r²SCAN predicts that Al$_4$PtCo$_3$ [R3, no. 146] has a ΔE$_f$ of -0.6 eV/atom.

LDA gives CaIr4Zn8 [I4/mmm] (remark: doubtful: it includes the strain energy of another functional's geometry) a ΔE$_f$ of -0.3 eV/atom.

r2SCAN+D3(BJ) gives a sheet of PdTaTe$_5$ [Cmcm, no. 63] (1 layer thick) a ΔE$_f$ of -0.3 eV/atom.

N12 gives K$_4$CuAgSbBi [Cm, no. 8] a ΔE$_f$ of -0.2 eV/atom.

r2SCAN+SOC gives TaTiSi [P4/nmm, no. 129] (remark: doubtful: it includes the strain energy of another functional's geometry) a ΔE$_f$ of -0.6 eV/atom.

WC predicts that Al$_6$AsP$_5$ [R3, no. 146] has a ΔE$_f$ of -0.6 eV/atom.

r²SCAN gives Si$_4$CSn$_2$Ge [Cm, no. 8] a ΔE$_f$ of 0.4 eV/atom.

MACE-MPA-0 (machine-learned potential) predicts that Bi$_2$Ba$_4$KRbO$_{10}$ [C2/m, no. 12] has a ΔE$_f$ of -2.0 eV/atom.

r²SCAN predicts that Fe6Ga4Si3Ge5 [Amm2] has a ΔE$_f$ of 0.0 eV/atom.

WC predicts that Ag3TeS3F [R3m] (remark: doubtful: it includes the strain energy of another functional's geometry) has a ΔE$_f$ of -0.2 eV/atom.

r²SCAN gives Bi$_2$Ba$_2$S$_5$ [C2/m, no. 12] a ΔE$_f$ of -1.3 eV/atom.

HSE06 gives VTi$_4$N$_4$ [I4/m, no. 87] (remark: doubtful: it includes the strain energy of another functional's geometry) a ΔE$_f$ of -1.6 eV/atom.

OFR2 predicts that SnIn$_2$Pd$_3$Cu$_3$Sb [Pm, no. 6] (remark: doubtful: it includes the strain energy of another functional's geometry) has a ΔE$_f$ of -0.2 eV/atom.

r²SCAN gives PdPt$_5$Fe$_4$ [P4/mmm, no. 123] a ΔE$_f$ of -0.3 eV/atom.

r²SCAN predicts that antiperovskite Ca3SnO [Pm-3m] has a ΔE$_f$ of -1.8 eV/atom.

PBEsol gives Hf2RuAl3 [P63/mmc] a ΔE$_f$ of -0.6 eV/atom.